RPBE on rescaled r²SCAN geometries gives F at a vacancy trap on the Al sublattice of tetragonal NbAl$_{3}$ (space group I4/mmm) (energetically most favorable Al site, F adjacent to 1 Al and 2 Nb) (remark: not checked against measurements) an interstitial F–vacancy binding energy without zero-point correction (positive = attractive) of 1.46 eV and a trapping energy of interstitial fluorine at the vacancy (positive if trapping is favourable, including r2SCAN zero-point energy) of 1.47 eV.
DFT (r2SCAN) gives F at a vacancy trap on the Si sublattice of hexagonal TaSi$_{2}$ (space group P6$_{2}$22) (1 Si and 1 Ta around the fluorine atom) (remark: not checked against measurements) an interstitial F–vacancy binding energy without zero-point correction (positive = attractive) of 2.76 eV and a binding energy E$_{b}$ between the vacancy and the F interstitial (zero-point vibrations included, positive if binding is favourable) of 2.78 eV.